Relaxed structures from a DFT study of AlCl3 adsorbed on Al-terminated Al3Ta(110) precovered with 5.7 I per nm²

They can include metastable forms and reference structures, such as a clean host or a free molecule. Learned potentials proposed many of the starting structures, and made any amorphous part.

A slab (Al67Cl3I8Ta18), relaxed in rev-vdW-DF2 with the first 48 atoms held:
96
Lattice="10.8783 0 0 -2.7196 12.8247 0 0 0 27.5" pbc="T T F"
Al 1.36 2.138 6
Al 4.079 2.138 6
Al 6.799 2.138 6
Al 9.518 2.138 6
Al -1.36 6.412 6
Al 1.36 6.412 6
Al 4.079 6.412 6
Al 6.799 6.412 6
Al -1.36 10.687 6
Al 1.36 10.687 6
Al 4.079 10.687 6
Al 6.799 10.687 6
Al 0 0 7.36
Ta 2.72 0 7.36
Al 5.439 0 7.36
Ta 8.159 0 7.36
Ta 0 4.275 7.36
Al 2.72 4.275 7.36
Ta 5.439 4.275 7.36
Al 8.159 4.275 7.36
Al 0 8.55 7.36
Ta 2.72 8.55 7.36
Al 5.439 8.55 7.36
Ta 8.159 8.55 7.36
Al 1.36 2.138 8.72
Al 4.079 2.138 8.72
Al 6.799 2.138 8.72
Al 9.518 2.138 8.72
Al -1.36 6.412 8.72
Al 1.36 6.412 8.72
Al 4.079 6.412 8.72
Al 6.799 6.412 8.72
Al -1.36 10.687 8.72
Al 1.36 10.687 8.72
Al 4.079 10.687 8.72
Al 6.799 10.687 8.72
Ta 0 0 10.079
Al 2.72 0 10.079
Ta 5.439 0 10.079
Al 8.159 0 10.079
Al 0 4.275 10.079
Ta 2.72 4.275 10.079
Al 5.439 4.275 10.079
Ta 8.159 4.275 10.079
Ta 0 8.55 10.079
Al 2.72 8.55 10.079
Ta 5.439 8.55 10.079
Al 8.159 8.55 10.079
Al 1.361 2.127 11.409
Al 4.085 2.144 11.436
Al 6.807 2.147 11.428
Al 9.524 2.128 11.401
Al 1.367 6.402 11.419
Al 6.782 6.42 11.432
Al 1.355 10.674 11.407
Al 4.082 10.688 11.379
Al 6.803 10.694 11.399
Al 4.072 6.408 11.453
Al 9.515 6.415 11.454
Al -1.358 10.684 11.469
Ta 2.727 0.022 12.72
Ta 0.005 4.26 12.691
Ta 5.439 4.289 12.736
Ta 8.14 8.544 12.708
Ta 8.167 0.052 12.882
Al 2.722 4.241 12.948
Ta 2.701 8.497 12.877
Al 5.434 0.07 13.01
Al 8.173 4.329 13.002
Al -0.039 8.522 13.03
Al 5.429 8.503 12.958
Al -2.69 12.823 12.973
Al 6.899 10.57 14.011
Al 4.033 10.683 13.986
Al 1.256 10.8 14.014
Al 1.403 2.143 14.112
Al 9.563 2.221 14.098
Al 1.308 6.293 14.132
Al 4.093 2.147 14.162
Al 6.777 2.267 14.154
Al 6.831 6.423 14.152
Al 9.514 6.41 14.248
Al 4.119 6.305 14.274
Al -1.358 10.689 14.272
I 5.535 11.915 15.944
I 2.447 9.349 15.957
Cl 7.307 3.038 16.433
I 2.529 5.452 16.415
I 0.037 1.949 16.481
I 5.884 7.275 16.485
I -1.21 6.38 16.828
I 4.088 1.147 16.861
I -1.445 10.707 16.86
Al 6.034 2.327 18.142
Cl 7.134 0.859 19.192
Cl 5.333 4.025 19.168

A slab (Al67Cl3I8Ta18), relaxed in rev-vdW-DF2 with the first 48 atoms held:
96
Lattice="10.8783 0 0 -2.7196 12.8247 0 0 0 27.5" pbc="T T F"
Al 1.36 2.138 6
Al 4.079 2.138 6
Al 6.799 2.138 6
Al 9.518 2.138 6
Al -1.36 6.412 6
Al 1.36 6.412 6
Al 4.079 6.412 6
Al 6.799 6.412 6
Al -1.36 10.687 6
Al 1.36 10.687 6
Al 4.079 10.687 6
Al 6.799 10.687 6
Al 0 0 7.36
Ta 2.72 0 7.36
Al 5.439 0 7.36
Ta 8.159 0 7.36
Ta 0 4.275 7.36
Al 2.72 4.275 7.36
Ta 5.439 4.275 7.36
Al 8.159 4.275 7.36
Al 0 8.55 7.36
Ta 2.72 8.55 7.36
Al 5.439 8.55 7.36
Ta 8.159 8.55 7.36
Al 1.36 2.138 8.72
Al 4.079 2.138 8.72
Al 6.799 2.138 8.72
Al 9.518 2.138 8.72
Al -1.36 6.412 8.72
Al 1.36 6.412 8.72
Al 4.079 6.412 8.72
Al 6.799 6.412 8.72
Al -1.36 10.687 8.72
Al 1.36 10.687 8.72
Al 4.079 10.687 8.72
Al 6.799 10.687 8.72
Ta 0 0 10.079
Al 2.72 0 10.079
Ta 5.439 0 10.079
Al 8.159 0 10.079
Al 0 4.275 10.079
Ta 2.72 4.275 10.079
Al 5.439 4.275 10.079
Ta 8.159 4.275 10.079
Ta 0 8.55 10.079
Al 2.72 8.55 10.079
Ta 5.439 8.55 10.079
Al 8.159 8.55 10.079
Al 1.369 2.131 11.411
Al 4.08 2.122 11.377
Al 6.796 2.127 11.423
Al 9.515 2.131 11.442
Al 1.362 6.42 11.421
Al 6.806 6.425 11.4
Al 9.507 6.419 11.439
Al -1.362 10.685 11.438
Al 1.343 10.68 11.413
Al 6.81 10.693 11.413
Al 4.089 6.429 11.46
Al 4.073 10.692 11.453
Ta 8.159 0.001 12.685
Ta 0.006 4.27 12.698
Ta 2.704 8.568 12.691
Ta 8.151 8.578 12.833
Ta -0.005 12.786 12.849
Al 10.86 0.031 12.949
Ta 5.448 4.257 12.887
Al 0.004 8.505 12.934
Al 8.183 4.199 13.023
Al 2.713 4.353 13.033
Al 5.4 8.612 13.004
Al 2.738 12.763 12.954
Al 4.102 2.179 13.97
Al 6.705 6.354 14.002
Al 6.85 1.984 14.118
Al 1.252 2.259 14.054
Al -1.22 6.245 14.142
Al 1.424 6.466 14.142
Al 1.418 10.595 14.112
Al 6.732 10.773 14.101
Al 9.496 2.077 14.217
Al 4.04 6.557 14.231
Al -1.383 10.676 14.225
Al 4.082 10.717 14.248
I 2.721 0.8 15.828
Al 5.54 4.101 15.81
I 8.103 7.76 15.752
Cl 6.247 1.876 16.308
I 0.282 9.933 16.425
I 7.664 11.338 16.497
I 0.583 6.093 16.595
I 4.43 7.492 16.621
I 9.946 2.329 16.753
I 3.815 11.282 16.774
Cl 3.651 3.996 16.866
Cl 7.063 4.874 17.134

A slab (Al67Cl3I8Ta18), relaxed in rev-vdW-DF2 with the first 48 atoms held:
96
Lattice="10.8783 0 0 -2.7196 12.8247 0 0 0 27.5" pbc="T T F"
Al 1.36 2.138 6
Al 4.079 2.138 6
Al 6.799 2.138 6
Al 9.518 2.138 6
Al -1.36 6.412 6
Al 1.36 6.412 6
Al 4.079 6.412 6
Al 6.799 6.412 6
Al -1.36 10.687 6
Al 1.36 10.687 6
Al 4.079 10.687 6
Al 6.799 10.687 6
Al 0 0 7.36
Ta 2.72 0 7.36
Al 5.439 0 7.36
Ta 8.159 0 7.36
Ta 0 4.275 7.36
Al 2.72 4.275 7.36
Ta 5.439 4.275 7.36
Al 8.159 4.275 7.36
Al 0 8.55 7.36
Ta 2.72 8.55 7.36
Al 5.439 8.55 7.36
Ta 8.159 8.55 7.36
Al 1.36 2.138 8.72
Al 4.079 2.138 8.72
Al 6.799 2.138 8.72
Al 9.518 2.138 8.72
Al -1.36 6.412 8.72
Al 1.36 6.412 8.72
Al 4.079 6.412 8.72
Al 6.799 6.412 8.72
Al -1.36 10.687 8.72
Al 1.36 10.687 8.72
Al 4.079 10.687 8.72
Al 6.799 10.687 8.72
Ta 0 0 10.079
Al 2.72 0 10.079
Ta 5.439 0 10.079
Al 8.159 0 10.079
Al 0 4.275 10.079
Ta 2.72 4.275 10.079
Al 5.439 4.275 10.079
Ta 8.159 4.275 10.079
Ta 0 8.55 10.079
Al 2.72 8.55 10.079
Ta 5.439 8.55 10.079
Al 8.159 8.55 10.079
Al 1.357 2.128 11.405
Al 4.074 2.149 11.435
Al 6.796 2.141 11.426
Al 9.518 2.122 11.401
Al 1.36 6.416 11.443
Al 4.086 6.425 11.434
Al 6.799 6.428 11.418
Al 9.515 6.423 11.399
Al -1.351 10.675 11.433
Al 1.366 10.679 11.42
Al 4.074 10.678 11.411
Al 6.79 10.675 11.44
Ta 2.719 0.026 12.713
Ta 8.147 0.023 12.721
Ta -0.004 4.242 12.698
Ta 5.438 4.274 12.713
Ta 2.721 8.537 12.852
Ta 8.167 8.568 12.858
Al 5.43 0.083 13.029
Al 8.156 4.228 12.971
Al 2.713 4.259 13.022
Al 0.007 8.553 12.998
Al 5.443 8.556 12.991
Al 8.154 12.813 12.957
Al -1.249 6.269 14.003
Al 4.173 10.83 14.032
Al 1.356 2.113 14.098
Al 9.487 2.095 14.091
Al 6.705 6.293 14.064
Al 1.257 10.831 14.059
Al 4.074 2.175 14.18
Al 6.779 2.185 14.165
Al 1.362 6.341 14.207
Al 4.065 6.351 14.174
Al -1.369 10.76 14.184
Al 6.799 10.756 14.213
I 8.276 7.642 15.826
I 2.751 9.438 15.809
I -0.104 1.784 16.446
Cl 7.222 2.849 16.503
I 4.797 6.424 16.694
I -0.694 10.884 16.71
I 0.916 6.191 16.778
I 6.329 10.722 16.764
I 3.542 2.554 16.964
Cl 3.254 12.581 17.733
Al 5.838 1.854 17.951
Cl 6.147 2.719 19.838

A slab (Al67Cl3I8Ta18), relaxed in rev-vdW-DF2 with the first 48 atoms held:
96
Lattice="10.8783 0 0 -2.7196 12.8247 0 0 0 27.5" pbc="T T F"
Al 1.36 2.138 6
Al 4.079 2.138 6
Al 6.799 2.138 6
Al 9.518 2.138 6
Al -1.36 6.412 6
Al 1.36 6.412 6
Al 4.079 6.412 6
Al 6.799 6.412 6
Al -1.36 10.687 6
Al 1.36 10.687 6
Al 4.079 10.687 6
Al 6.799 10.687 6
Al 0 0 7.36
Ta 2.72 0 7.36
Al 5.439 0 7.36
Ta 8.159 0 7.36
Ta 0 4.275 7.36
Al 2.72 4.275 7.36
Ta 5.439 4.275 7.36
Al 8.159 4.275 7.36
Al 0 8.55 7.36
Ta 2.72 8.55 7.36
Al 5.439 8.55 7.36
Ta 8.159 8.55 7.36
Al 1.36 2.138 8.72
Al 4.079 2.138 8.72
Al 6.799 2.138 8.72
Al 9.518 2.138 8.72
Al -1.36 6.412 8.72
Al 1.36 6.412 8.72
Al 4.079 6.412 8.72
Al 6.799 6.412 8.72
Al -1.36 10.687 8.72
Al 1.36 10.687 8.72
Al 4.079 10.687 8.72
Al 6.799 10.687 8.72
Ta 0 0 10.079
Al 2.72 0 10.079
Ta 5.439 0 10.079
Al 8.159 0 10.079
Al 0 4.275 10.079
Ta 2.72 4.275 10.079
Al 5.439 4.275 10.079
Ta 8.159 4.275 10.079
Ta 0 8.55 10.079
Al 2.72 8.55 10.079
Ta 5.439 8.55 10.079
Al 8.159 8.55 10.079
Al 1.356 2.152 11.393
Al 6.798 2.151 11.426
Al 9.516 2.159 11.353
Al -1.343 6.437 11.421
Al 1.362 6.418 11.446
Al 4.067 6.403 11.418
Al -1.36 10.67 11.435
Al 1.35 10.676 11.412
Al 4.083 10.657 11.437
Al 6.798 10.666 11.372
Al 4.082 2.139 11.45
Al 6.798 6.418 11.45
Ta 2.702 0.001 12.684
Ta 5.438 4.274 12.69
Ta 0.001 4.314 12.84
Al 0.01 0.001 12.933
Ta 8.151 0.041 12.866
Al 2.735 4.223 12.941
Al 8.139 4.324 12.947
Ta 2.724 8.515 12.858
Al 5.435 8.49 12.915
Ta 8.141 8.543 12.863
Al 0.006 8.59 13.013
Al 5.4 0.107 13.056
Al 9.48 2.132 13.921
Al 6.708 10.771 13.949
Al 1.477 2.026 14.018
Al 6.733 2.301 14.134
Al 4.128 6.304 14.086
Al 9.483 6.428 14.137
Al -1.297 10.812 14.148
Al 1.354 10.814 14.104
Al 4.019 10.813 14.088
Al 6.765 6.306 14.234
Al 1.366 6.398 14.237
Al 4.088 2.18 14.259
Al 8.149 0.221 15.735
I 0.019 3.345 15.836
I 3.669 8.886 15.847
I 7.79 9.392 15.863
Cl 7.429 2.394 16.343
I 3.01 5.47 16.382
I -0.365 7.024 16.513
I 0.359 10.839 16.552
I 3.798 1.876 16.825
I 6.802 5.961 16.835
Cl 9.999 0.028 16.856
Cl 3.907 12.089 16.935

A slab (Al67Cl3I8Ta18), relaxed in rev-vdW-DF2 with the first 48 atoms held:
96
Lattice="10.8783 0 0 -2.7196 12.8247 0 0 0 27.5" pbc="T T F"
Al 1.36 2.138 6
Al 4.079 2.138 6
Al 6.799 2.138 6
Al 9.518 2.138 6
Al -1.36 6.412 6
Al 1.36 6.412 6
Al 4.079 6.412 6
Al 6.799 6.412 6
Al -1.36 10.687 6
Al 1.36 10.687 6
Al 4.079 10.687 6
Al 6.799 10.687 6
Al 0 0 7.36
Ta 2.72 0 7.36
Al 5.439 0 7.36
Ta 8.159 0 7.36
Ta 0 4.275 7.36
Al 2.72 4.275 7.36
Ta 5.439 4.275 7.36
Al 8.159 4.275 7.36
Al 0 8.55 7.36
Ta 2.72 8.55 7.36
Al 5.439 8.55 7.36
Ta 8.159 8.55 7.36
Al 1.36 2.138 8.72
Al 4.079 2.138 8.72
Al 6.799 2.138 8.72
Al 9.518 2.138 8.72
Al -1.36 6.412 8.72
Al 1.36 6.412 8.72
Al 4.079 6.412 8.72
Al 6.799 6.412 8.72
Al -1.36 10.687 8.72
Al 1.36 10.687 8.72
Al 4.079 10.687 8.72
Al 6.799 10.687 8.72
Ta 0 0 10.079
Al 2.72 0 10.079
Ta 5.439 0 10.079
Al 8.159 0 10.079
Al 0 4.275 10.079
Ta 2.72 4.275 10.079
Al 5.439 4.275 10.079
Ta 8.159 4.275 10.079
Ta 0 8.55 10.079
Al 2.72 8.55 10.079
Ta 5.439 8.55 10.079
Al 8.159 8.55 10.079
Al 1.36 2.138 11.434
Al 4.075 2.14 11.424
Al 6.8 2.134 11.415
Al 9.526 2.133 11.421
Al 4.083 6.422 11.424
Al 9.509 6.41 11.428
Al -1.363 10.672 11.418
Al 1.355 10.69 11.421
Al 6.801 10.672 11.397
Al 1.357 6.415 11.456
Al 6.801 6.418 11.451
Al 4.084 10.688 11.453
Ta 2.72 0.029 12.72
Ta 8.172 0.019 12.709
Ta 0.005 4.273 12.727
Ta 5.433 4.281 12.726
Ta 2.713 8.568 12.714
Al 0.012 0.044 12.94
Ta 8.154 8.521 12.878
Al 8.153 4.248 12.962
Al 0.016 8.547 13.014
Al 5.414 8.556 12.971
Al 2.726 12.822 12.982
Al 2.717 4.302 13.097
Al 6.699 10.812 14.016
Al 4.075 2.146 14.145
Al 6.834 2.112 14.121
Al 9.513 2.15 14.139
Al -1.312 6.325 14.136
Al 4.019 6.441 14.112
Al 1.425 10.672 14.125
Al -1.257 10.805 14.094
Al 1.371 2.157 14.182
Al 1.365 6.45 14.206
Al 4.065 10.686 14.242
Al 6.771 6.304 14.265
I 8.048 9.399 15.881
I 8.56 5.437 16.441
I -0.145 1.488 16.464
I 5.587 2 16.491
I 5.099 6.892 16.479
I 0.463 11.313 16.52
Cl 2.567 3.97 16.825
I 1.106 7.39 16.834
I 4.429 10.899 16.803
Al 1.747 5.264 18.349
Cl -0.016 4.508 19.241
Cl 3.214 5.995 19.686

A slab (Al67Cl3I8Ta18), relaxed in rev-vdW-DF2 with the first 48 atoms held:
96
Lattice="10.8783 0 0 -2.7196 12.8247 0 0 0 25" pbc="T T F"
Al 1.36 2.138 6
Al 4.079 2.138 6
Al 6.799 2.138 6
Al 9.518 2.138 6
Al -1.36 6.412 6
Al 1.36 6.412 6
Al 4.079 6.412 6
Al 6.799 6.412 6
Al -1.36 10.687 6
Al 1.36 10.687 6
Al 4.079 10.687 6
Al 6.799 10.687 6
Al 0 0 7.36
Ta 2.72 0 7.36
Al 5.439 0 7.36
Ta 8.159 0 7.36
Ta 0 4.275 7.36
Al 2.72 4.275 7.36
Ta 5.439 4.275 7.36
Al 8.159 4.275 7.36
Al 0 8.55 7.36
Ta 2.72 8.55 7.36
Al 5.439 8.55 7.36
Ta 8.159 8.55 7.36
Al 1.36 2.138 8.72
Al 4.079 2.138 8.72
Al 6.799 2.138 8.72
Al 9.518 2.138 8.72
Al -1.36 6.412 8.72
Al 1.36 6.412 8.72
Al 4.079 6.412 8.72
Al 6.799 6.412 8.72
Al -1.36 10.687 8.72
Al 1.36 10.687 8.72
Al 4.079 10.687 8.72
Al 6.799 10.687 8.72
Ta 0 0 10.079
Al 2.72 0 10.079
Ta 5.439 0 10.079
Al 8.159 0 10.079
Al 0 4.275 10.079
Ta 2.72 4.275 10.079
Al 5.439 4.275 10.079
Ta 8.159 4.275 10.079
Ta 0 8.55 10.079
Al 2.72 8.55 10.079
Ta 5.439 8.55 10.079
Al 8.159 8.55 10.079
Al 1.367 2.129 11.41
Al 4.076 2.125 11.387
Al 6.796 2.127 11.427
Al 9.517 2.128 11.436
Al 1.362 6.419 11.432
Al 4.084 6.428 11.435
Al 6.803 6.423 11.396
Al 9.508 6.418 11.418
Al -1.362 10.686 11.447
Al 1.346 10.682 11.415
Al 6.811 10.693 11.414
Al 4.075 10.692 11.46
Ta 8.156 0.003 12.701
Ta 0.002 4.267 12.695
Ta 2.716 8.56 12.7
Ta 5.439 4.275 12.817
Ta 8.158 8.571 12.846
Al 10.862 0.031 12.947
Al 0.013 8.51 12.942
Ta -0.003 12.795 12.856
Al 8.171 4.199 13.014
Al 2.707 4.349 13.023
Al 5.41 8.599 13.013
Al 2.742 12.789 12.992
Al 4.138 2.228 13.98
Al 6.714 6.323 13.996
Al 1.249 2.26 14.065
Al -1.223 6.255 14.079
Al 1.419 10.603 14.109
Al 6.735 10.768 14.101
Al 6.818 2.067 14.155
Al 9.473 2.08 14.19
Al 1.418 6.469 14.177
Al 4.053 6.505 14.165
Al -1.366 10.678 14.246
Al 4.079 10.712 14.245
I 2.801 0.852 15.839
I 8.156 7.671 15.801
Cl 6.385 2.026 16.414
I 0.363 9.935 16.45
I 7.772 11.335 16.469
I 10.073 2.327 16.703
Al 5.552 4.253 16.724
I 0.744 6.059 16.665
I 4.529 6.941 16.757
I 3.977 11.033 16.827
Cl 3.803 3.611 17.771
Cl 7.31 4.857 17.778

A slab (Al66I8Ta18), relaxed in rev-vdW-DF2 with the first 48 atoms held:
92
Lattice="10.8783 0 0 -2.7196 12.8247 0 0 0 27.5" pbc="T T F"
Al 1.36 2.138 6
Al 4.079 2.138 6
Al 6.799 2.138 6
Al 9.518 2.138 6
Al -1.36 6.412 6
Al 1.36 6.412 6
Al 4.079 6.412 6
Al 6.799 6.412 6
Al -1.36 10.687 6
Al 1.36 10.687 6
Al 4.079 10.687 6
Al 6.799 10.687 6
Al 0 0 7.36
Ta 2.72 0 7.36
Al 5.439 0 7.36
Ta 8.159 0 7.36
Ta 0 4.275 7.36
Al 2.72 4.275 7.36
Ta 5.439 4.275 7.36
Al 8.159 4.275 7.36
Al 0 8.55 7.36
Ta 2.72 8.55 7.36
Al 5.439 8.55 7.36
Ta 8.159 8.55 7.36
Al 1.36 2.138 8.72
Al 4.079 2.138 8.72
Al 6.799 2.138 8.72
Al 9.518 2.138 8.72
Al -1.36 6.412 8.72
Al 1.36 6.412 8.72
Al 4.079 6.412 8.72
Al 6.799 6.412 8.72
Al -1.36 10.687 8.72
Al 1.36 10.687 8.72
Al 4.079 10.687 8.72
Al 6.799 10.687 8.72
Ta 0 0 10.079
Al 2.72 0 10.079
Ta 5.439 0 10.079
Al 8.159 0 10.079
Al 0 4.275 10.079
Ta 2.72 4.275 10.079
Al 5.439 4.275 10.079
Ta 8.159 4.275 10.079
Ta 0 8.55 10.079
Al 2.72 8.55 10.079
Ta 5.439 8.55 10.079
Al 8.159 8.55 10.079
Al 1.362 2.129 11.42
Al 4.079 2.142 11.425
Al 6.806 2.139 11.419
Al 9.523 2.126 11.414
Al 1.365 6.404 11.415
Al 4.072 6.409 11.447
Al 6.789 6.417 11.428
Al 1.354 10.674 11.407
Al 4.084 10.684 11.373
Al 6.803 10.694 11.396
Al -1.361 6.415 11.457
Al -1.359 10.69 11.472
Ta 2.727 0.03 12.739
Ta 0.002 4.263 12.693
Ta 5.444 4.291 12.723
Ta 8.144 8.544 12.707
Ta 8.166 0.031 12.866
Al 2.722 4.256 12.941
Ta 2.702 8.497 12.875
Al 5.432 8.498 12.949
Al 0.025 0.014 12.987
Al 5.436 0.066 12.971
Al 8.17 4.334 13.044
Al -0.039 8.526 13.033
Al 6.915 10.565 13.998
Al 4.03 10.676 13.974
Al 1.253 10.802 14.018
Al 1.38 2.161 14.139
Al 4.069 2.17 14.142
Al 6.784 2.228 14.136
Al 9.534 2.231 14.126
Al 1.307 6.298 14.125
Al 6.832 6.43 14.143
Al 4.111 6.303 14.265
Al 9.513 6.409 14.251
Al -1.356 10.691 14.277
I 5.549 11.88 15.931
I 2.442 9.35 15.955
I 2.48 5.45 16.427
I -0.061 1.983 16.531
I 5.838 7.263 16.479
I 5.474 1.904 16.558
I -1.286 6.322 16.838
I -1.389 10.746 16.87
